{"formula": "Si(100) 2×1 with both atoms of every dimer bearing one Cl", "case": "etch step (*Si)GeCl3 + Cl(g) → *Si• + GeCl4(g) (Cl• breaking the last Ge-Si back bond, from the Ge side; once the site has reacted with 2 Cl2; Ge in place of the reacting Si atom), surface area of 1.18 nm² per cell", "xc": "RPBE//r2SCAN+rVV10", "remark": "not checked against measurements; includes the strain of a crowded layer; without the halogen atom's spin-orbit coupling", "adsorption energy of the reactant in the initial state, negative when bound [eV]": -0.14, "energy of reaction between the separated reactants and the separated products [eV]": -5.31}